DFT results

normal-density amorphous SiO2 generated by bond switching, one Ar atom, at the bottleneck of one simulation cell, within a ring of 12 Si and 12 O, centered 2.53 Å from the nearest atom of the unperturbed glass, shortest contact Ar···O 2.74 Å; r2SCAN+rVV10 (remark: the glass is a bond-switching model); jump length across the barrier: 7.0 Å; maximum net displacement of a glass atom in the jump over the barrier: 0.1 Å; migration energy E_m for that individual jump from its shallower side, computed with coarser settings: 0.46 eV; activation energy for that single hop out of the deeper well (coarser computational settings): 0.52 eV